With r2SCAN-D4//ωB97X-D3(BJ), we obtain for the reaction Co(NH2)2(g) + e⁻ → Co(NH2)⁻(g) + NH2(g) (remark: not checked against measurements) a thermochemical threshold energy at 0 K of 2.47 eV.